DFT results

Compound, Functional, Remark, Distance to the nearest W atom (at the easiest hop's saddle) [Å], Height above the clean surface's outermost atom (at the easiest hop's saddle) [Å], Bader charge (at the easiest hop's saddle) [e], Magnitude of its Hirshfeld spin moment (at the easiest hop's saddle) [μB]
single Mo adatom on W(110) with Al in a quarter of its top layer, r²SCAN+rVV10, the added element's arrangement is assumed, 2.34, 1.73, -0.36, 1.96